First-principles data

Calculations on the (02-21) surface of Li3Sb(OH)6Cl2 in R-3m with DFT-r2SCAN yield a surface energy of 0.29 J/m2. With DFT-r2SCAN, we obtain for MgPtTe (100) in F-43m, #216 a surface energy of 0.73 J/m2. Calculations on praseodymium borate (110) in Pnma, #62 with DFT-r2SCAN yield a surface energy of 1.06 J/m2. With DFT-r2SCAN, we obtain for the (0001) surface of Hf2W3Re in R-3m a surface energy of 3.45 J/m2. Calculations on the (12-1) surface of Ba10As2Se7 in P21/c with DFT-r2SCAN (remark: may be polar) yield a surface energy of 0.52 J/m2. With DFT-r2SCAN, we obtain for GaGe2Lu3Mg2O12 (001) in I41/acd, #142 (remark: may be polar) a surface energy of 2.03 J/m2. With DFT-r2SCAN, we obtain for CsO2Sc4SnTe2 (10-12) in P-3m1, #164 a surface energy of 0.12 J/m2. With DFT-r2SCAN, we obtain for MnNiSi (210) in Pnma, #62 a surface energy of 1.81 J/m2. Calculations on BCuIr2 (20-21) in P63/mmc, #194 with DFT-r2SCAN (remark: perhaps lowered by a distortion) yield a surface energy of 2.12 J/m2. Calculations on the (001) surface of Pt4CuAl in Cmmm with DFT-r2SCAN yield a surface energy of 2.08 J/m2. Calculations on ordered CaHf0.25Ti0.75O3 (011) in P21/c, #14 with DFT-r2SCAN yield a surface energy of 1.27 J/m2. With DFT-r2SCAN, we obtain for the (211) surface of YZrRh2 in Fm-3m a surface energy of 1.47 J/m2.